Computed values

| formula | system | method | result |
|---|---|---|---|
| c-boron nitride | N vacancy defect neighboring a Si dopant on a B site, charge +1, spin 1/2, about Cs symmetry, nucleus: N with 3 B at 1.55 to 1.58 Å and 1 Si at 1.81 Å, 2.97 Å from the atom with the most spin, mean of 2 alike | hybrid DFT (HSE06) | ¹⁴N isotropic hyperfine coupling constant 9.89 MHz; dipolar hyperfine coupling T of ¹⁴N (A∥ = A_iso + 2T) 1.40 MHz; ¹⁴N nuclear quadrupole coupling constant -0.83 MHz; EFG asymmetry parameter η 0.34; spin-up minus spin-down electron count in the atom's Voronoi cell 0.024 electrons; site-projected net spin of s character (PAW sphere) 0.003 electrons |
| aluminum nitride | S dopant on a N site neighboring a Ca dopant on an Al site, charge +1, spin 1/2, about Cs symmetry, nucleus: N with 3 Al at 1.83 to 1.85 Å and 1 Ca at 2.16 Å, 3.78 Å from the atom with the most spin, mean of 2 alike | PBEsol on HSE06 geometries | ¹⁴N isotropic hyperfine coupling constant 1.29 MHz; dipolar hyperfine coupling T of ¹⁴N (A∥ = A_iso + 2T) 3.64 MHz; ¹⁴N nuclear quadrupole coupling constant -0.68 MHz; spin-up minus spin-down electron count in the atom's Voronoi cell 0.077 electrons |
| gallium nitride | Sc dopant on a Ga site neighboring a Fe dopant on a Ga site, charge 0, spin 5/2, about C1 symmetry, nucleus: N with 3 Ga at 1.94 to 1.95 Å and 1 Fe at 1.97 Å, 1.97 Å from the atom with the most spin, mean of 2 alike | PBEsol on HSE06 geometries | ¹⁴N isotropic hyperfine coupling constant 4.31 MHz; dipolar hyperfine coupling T of ¹⁴N (A∥ = A_iso + 2T) 0.94 MHz; ¹⁴N nuclear quadrupole coupling constant -0.71 MHz; spin-up minus spin-down electron count in the atom's Voronoi cell 0.197 electrons |